Simulation summary

Crystal, System, Method, Remark, "E(+1/0) − E_V, with E_V of amorphous InGaZnO₄ [eV]"
O vacancy with added N near the amorphous SiO₂/amorphous InGaZnO₄ interface, "within non-crystalline InGaZnO₄, 0.8 Å from interface no. 1", HISS, one site in one model; a metastable level in HSE06; the same calculation in HSE06 missed its lab check, 2.10
O vacancy with added S near the amorphous Al₂O₃/amorphous InGaZnO₄ interface, "within non-crystalline Al₂O₃, 0.4 Å from interface no. 2", TASK, one site in one model; a metastable level in HSE06; the glass itself may hold the carrier; a nearby site is lower; a lower state of another sort isn't counted; includes a wider rearrangement of the stack; the same calculation in HSE06 missed its lab check, 0.44